[vdW-DF] Cd5ZnS4Se2 [No. 25]: cell volume per atom = 27 Å3/atom
[HSE12] (11-20)-oriented LaCuS2 surface [No. 156], 12.1 Å thick film: VBM depth below vacuum = 4.8 eV
[HSE06] (110)-oriented Sc2PdAg surface [No. 225], 7.0 Å thick film (remark: doubtful: it includes the strain energy of another functional's geometry): E_surf = 1.2 J m⁻²
[PET-OMAD-S (machine-learned potential)] BaMg6Sn2 [P4/mmm], neutral Sn-on-Mg antisite (14-fold site), 36-atom cell, from the pure elements: E_form = -0.4 eV
[HSE06] Ba2Au3Sn4Ge [P-4m2], neutral Au vacancy (4-fold site), 30-atom cell, from the pure elements (remark: doubtful: it includes the strain energy of another functional's geometry): E_form = 1.1 eV
[PBEsol] TiPd4Ni3Ge4 [P-42m], (001) surface, 12.8 Å film: mean NN distance = 2.443 Å, geometric slab thickness excluding atomic radii = 10.42 Å, minimum distance between any two atoms = 2.350 Å
[PBEsol] beta′-Mg9Si5, tin-for-magnesium substitution (4-fold site), 1 out of 18: substitution energy E_sub = 1.0 eV
[PBEsol] NaLi2MoO3F3 [No. 146]: G_VRH = 30.28 GPa, VRH Young's modulus = 76.49 GPa, elastic modulus C11 = 98.77 GPa, elastic modulus C12 = 34.09 GPa, elastic modulus C13 = 28.76 GPa, elastic modulus C33 = 103.2 GPa
[BLYP] (101)-oriented Zr5GaSn2 surface [No. 140], 12.2 Å thick film: density of states within about 0.2 eV of the Fermi energy = 1.019 states/eV per atom
[LDA] TiOBr [No. 59], chlorine-for-bromine substitution, 1 out of 8 (remark: doubtful: it includes the strain energy of another functional's geometry): substitution energy E_sub = -0.5 eV
[r²SCAN+D3(BJ)] TiPt4Se5Te5 [No. 156]: a-axis length = 3.851 Å, lattice parameter c = 27.70 Å
[SevenNet-0 (machine-learned potential)] rock salt TiN, lutetium-for-titanium substitution, 1 out of 16: substitution energy E_sub = 0.3 eV
[HSE06] Sc4AuGa3 [No. 25], neutral scandium vacancy (next to 1 Au and 6 Ga), 32-atom supercell, referenced to the pure elements (remark: doubtful: it includes the strain energy of another functional's geometry): E_form = 2.7 eV
[LDA] Ti3Ta2NbRu6 [No. 164]: density of states within about 0.4 eV of the Fermi energy = 1.097 states/eV per atom
[HSE06] In2GaAs2Sb [No. 1]: calculated widest DOS gap near the Fermi level EF = 0.218 eV, calculated highest occupied to lowest unoccupied eigenvalue gap = 0.218 eV
[PET-OMat-S (machine-learned potential)] InTe [No. 225], bismuth-for-indium substitution, 1 out of 16: substitution energy E_sub = 0.5 eV
[SevenNet-l3i5 (machine-learned potential)] YNi2CuGa4 [R-3m], (10-10) surface, 4.7 Å film (remark: doubtful: the cells may differ in a second way, such as a distortion that only some of them made, so their differences needn't come from the stated change): E_surf = 1.0 J m⁻²
[GFN1-xTB (tight binding)] anti-CdI2-type Ti2O [No. 164], niobium-for-titanium substitution, 1 out of 18: density of states within about 0.4 eV of the Fermi energy = 2.467 states/eV per atom
[PET-MAD-S 1.6 (machine-learned potential)] AuSnSb [No. 216], neutral gold self-interstitial, 24-atom supercell, referenced to the pure elements: E_form = 1.1 eV
[r²SCAN+rVV10] cubic AgTaO3: calculated electronic band gap = 2.3 eV
[PBEsol] Sc2PtPdGa4 [No. 38]: cell volume per atom = 17 Å3/atom
[rVV10] NbOBr3 [No. 113], neutral niobium vacancy, 40-atom supercell: M_tot per cell = 1 μ_B, max. atomic spin moment ms = 0.374 μ_B
[HSE06] Nb2C [No. 164], antimony-for-niobium substitution, 1 out of 18: density of states within about 0.4 eV of the Fermi energy = 0.265 states/eV per atom
[r²SCAN] BaPd2SnSb [No. 129], neutral barium vacancy, 30-atom supercell: density of states within about 0.4 eV of the Fermi energy = 0.525 states/eV per atom
[HSE06] BaMgAg2In [No. 119]: density of states within about 0.2 eV of the Fermi energy = 0.461 states/eV per atom
[HISS] (001)-oriented Ag4Cu3 surface [No. 12], 22.6 Å thick film: electron work function = 4.1 eV
[r²SCAN] (110)-oriented MgAgBi surface [No. 216], 7.0 Å thick film: E_surf = 0.6 J m⁻²
[DD-r²SCANH] GeS2 [No. 43]: calculated widest DOS gap near the Fermi level EF = 4.434 eV, calculated highest occupied to lowest unoccupied eigenvalue gap = 4.434 eV; vs measured: GeS2 (amorphous): optical gap = 3.2 eV (298 K, approximate)
[PBEsol] Mg2Rh5B2Ge [No. 127], gallium-for-germanium substitution, 1 out of 4: density of states within about 0.4 eV of the Fermi energy = 0.236 states/eV per atom
[PET-OMat-S (machine-learned potential)] (100)-oriented CuMoO4 surface [No. 63], 8.4 Å thick film: E_surf = 1.2 J m⁻²
[PBEsol] (100)-oriented Sr2CuGe2O7 surface [No. 113], 12.4 Å thick film: EA = 4.3 eV
[HSE06] PtPd4Bi [C2/m]: calculated electronic band gap = 0.0 eV